Computed values

ordered In<sub>0.5</sub>Ga<sub>0.25</sub>Al<sub>0.25</sub>P<sub>0.5</sub>As<sub>0.5</sub> (Pm), +2.4% biaxial strain in the (010) plane by SevenNet-0 (machine-learned potential) → total energy per atom referenced to zero strain 9.370 meV atom⁻¹, mean biaxial stress (tension positive) 2.487 GPa
Fe<sub>2</sub>PtPdNi<sub>4</sub> (Amm2), -1% uniaxial strain along [001] by EAM (force field) → total energy per atom referenced to zero strain 0.287 meV atom⁻¹, σ (uniaxial, tension positive) -0.758 GPa
ordered Na<sub>0.25</sub>Li<sub>0.75</sub>Ta<sub>0.5</sub>Nb<sub>0.5</sub>O<sub>3</sub> (Cm), -1.5% biaxial strain in the (001) plane by DFT (PBE) → total energy per atom referenced to zero strain 3.006 meV atom⁻¹, mean biaxial stress (tension positive) -1.954 GPa
ordered Si<sub>0.5</sub>Ge<sub>0.5</sub> (Cm), +0.75% shear strain between [001] and [010] by Tersoff (force field) → total energy per atom referenced to zero strain 0.157 meV atom⁻¹, shear stress 0.312 GPa
monoclinic lanthanum tantalate (P2<sub>1</sub>/c), +1.5% uniaxial strain along [100], other dimensions held by DFT (PBEsol) → total energy per atom referenced to zero strain 1.401 meV atom⁻¹, σ (uniaxial, tension positive) 2.604 GPa
Pb<sub>6</sub>OTe<sub>5</sub> (C2/m), -1.2% biaxial strain in the (001) plane by GFN1-xTB (tight binding) → total energy per atom referenced to zero strain 4.284 meV atom⁻¹, mean biaxial stress (tension positive) -2.112 GPa
germanium selenide, 2D form, +2% biaxial strain in its plane by PW91 → total energy per atom referenced to zero strain 5.298 meV atom⁻¹, mean in-plane stress (σ<sub>xx</sub> + σ<sub>yy</sub>)/2 (negative in compression) 0.918 N/m
SrScSn<sub>2</sub>Si<sub>2</sub> (Amm2), -0.5% biaxial strain in the (001) plane by PET-OMat-S (machine-learned potential) → total energy per atom referenced to zero strain 0.378 meV atom⁻¹, mean biaxial stress (tension positive) -0.506 GPa
TiNiSi<sub>2</sub> (P4/mmm), +1.5% biaxial strain in the (110) plane by PET-OMAD-S (machine-learned potential) → total energy per atom referenced to zero strain 5.208 meV atom⁻¹, mean biaxial stress (tension positive) 4.375 GPa
MnFeCo (P3m1), +0.8% uniaxial strain along [11-20] by MACE-MPA-0 (machine-learned potential) → total energy per atom referenced to zero strain 0.412 meV atom⁻¹, σ (uniaxial, tension positive) 1.437 GPa
Ag2ZnGeS4 (I-4), -0.75% biaxial strain in the (001) plane by DFT-LDA → total energy per atom referenced to zero strain 0.593 meV atom⁻¹, mean biaxial stress (tension positive) -0.547 GPa
Al2PAs (R3m), +1.5% uniaxial strain along [11-20], other dimensions held by GFN1-xTB (tight binding) → total energy per atom referenced to zero strain 1.766 meV atom⁻¹, σ (uniaxial, tension positive) 1.725 GPa
anti-CdCl2-type Cs2O (R-3m), +1.2% biaxial strain in the (0001) plane by r2SCAN meta-GGA → total energy per atom referenced to zero strain 0.769 meV atom⁻¹, mean biaxial stress (tension positive) 0.297 GPa
4H-silicon carbide, +1.6% uniaxial strain along [1-100] by MACE-MPA-0 (machine-learned potential) → total energy per atom referenced to zero strain 3.472 meV atom⁻¹, σ (uniaxial, tension positive) 6.626 GPa
HfZrSe4, sheet, +1.6% biaxial strain in its plane by DFT (PBE) → total energy per atom referenced to zero strain 4.770 meV atom⁻¹, mean in-plane stress (σ<sub>xx</sub> + σ<sub>yy</sub>)/2 (negative in compression) 1.196 N/m
Sc6InN7 (C2/m), +4.5% shear strain between [010] and [100] by DFT (PBE) → total energy per atom referenced to zero strain 11.52 meV atom⁻¹, shear stress 7.006 GPa
Cs<sub>3</sub>BrI<sub>2</sub> (I4/mmm), -2.25% biaxial strain in the (001) plane, other dimensions held by SevenNet-l3i5 (machine-learned potential) → total energy per atom referenced to zero strain 4.109 meV atom⁻¹, mean biaxial stress (tension positive) -0.549 GPa
rocksalt cesium bromide (Fm-3m), -4.5% biaxial strain in the (001) plane by MACE-MPA-0 (machine-learned potential) → total energy per atom referenced to zero strain 20.54 meV atom⁻¹, mean biaxial stress (tension positive) -1.740 GPa
CuPt-type In<sub>0.5</sub>Ga<sub>0.5</sub>As, -1.5% biaxial strain in the (0001) plane, other dimensions held by PET-OMAD-S (machine-learned potential) → total energy per atom referenced to zero strain 5.195 meV atom⁻¹, mean biaxial stress (tension positive) -2.219 GPa
Hf<sub>2</sub>TiN<sub>3</sub> (Immm), +3% biaxial strain in the (010) plane by PET-MAD-S 1.6 (machine-learned potential) → total energy per atom referenced to zero strain 30.78 meV atom⁻¹, mean biaxial stress (tension positive) 13.63 GPa
InGa3Al2N6 (Pm), +1% uniaxial strain along [010] by DFT (PBEsol) → total energy per atom referenced to zero strain 0.892 meV atom⁻¹, σ (uniaxial, tension positive) 2.515 GPa
ordered Si<sub>2.5</sub>Ge<sub>0.5</sub>N<sub>4</sub> (Cc), +1% biaxial strain in the (001) plane by r2SCAN meta-GGA → total energy per atom referenced to zero strain 2.991 meV atom⁻¹, mean biaxial stress (tension positive) 4.797 GPa
ordered Sn<sub>1.5</sub>Ge<sub>0.5</sub>SiN<sub>4</sub> (Pm), -0.75% biaxial strain in the (100) plane by r2SCAN meta-GGA → total energy per atom referenced to zero strain 1.441 meV atom⁻¹, mean biaxial stress (tension positive) -2.134 GPa
GeSi<sub>2</sub>N<sub>4</sub> (Pm), +1% biaxial strain in the (001) plane by PET-MAD-S 1.6 (machine-learned potential) → total energy per atom referenced to zero strain 2.994 meV atom⁻¹, mean biaxial stress (tension positive) 4.261 GPa